When BaCaAg4 in Pmma (2 + 2 superlattice) is calculated with PBEsol, the volume per atom is 25.2 Å³ per atom.

When MgZnC in #216 (1 + 1 superlattice) is calculated with r²SCAN, the formation energy per atom is 0.26 eV per atom.

When In$_2$Ag$_3$Au$_3$Sb$_2$ in #25 (1 + 1 superlattice) is calculated with TM, the theoretical bandgap energy is 0.00 eV.

We ran WC on Hg$_3$ZnSeSTe$_2$ in #156 (1 + 1 superlattice) and found that its volume per atom is 29.2 Å³ per atom.

We ran r2SCAN+rVV10 on Nb3Co in Pm-3n and found that its formation energy per atom is -0.01 eV per atom.

In the lab, La2Se3 (cubic, I-43d) shows a formation enthalpy of -1.934 eV/atom (298 K). We ran r²SCAN on lanthanum sesquiselenide (La$_2$Se$_3$) in #11 and found that its formation energy per atom is -2.30 eV per atom.

We ran r²SCAN on Cu$_2$CrSbTe$_4$ in #166 (1 + 1 superlattice) (remark: doubtful: the gap is so narrow that the bands may be inverted) and found that its hole eff. mass (directional harmonic avg.) is 0.525 m_0.

We ran PET-OMat-S (machine-learned potential) on ordered Mo$_{0.5}$W$_{0.5}$Al$_5$ in #150 (2 + 2 superlattice) and found that its bulk elastic modulus is 143 GPa.

When WC-type tungsten mononitride is calculated with r²SCAN, the density of states within about 0.4 eV of the Fermi energy is 0.504 states/eV per atom.

We ran GLLB-SC on ordered MgSe$_{0.5}$S$_{0.5}$ in #26 (1 + 1 superlattice) and found that its electron band mass is 0.27 m_0.

We ran r²SCAN on ZrTaSiGe$_3$ in #25 (1 + 1 superlattice) and found that its density of states within about 0.4 eV of the Fermi energy is 0.456 states/eV per atom.

We ran LDA on ordered Ir$_2$Si$_{0.5}$Ge$_{0.5}$ in #26 (1 + 1 superlattice) (remark: doubtful: it includes the strain energy of another functional's geometry) and found that its formation energy per atom is -0.33 eV per atom.